First-principles data

Within DFT-r2SCAN, the (013) surface of Mg6Sn2Ge (Immm) (ending in Mg over 2 Mg) is found to have a mean in-plane tensile surface stress of 0.4 N/m.